Computed values

[RPBE] CaNiH3 (Pm-3m), compare: mixture: RPBE band gap = 0.00 eV
[RPBE] barium aluminum silicide BaAl2Si2 (I4/mmm), compare: structure: RPBE band gap = 0.00 eV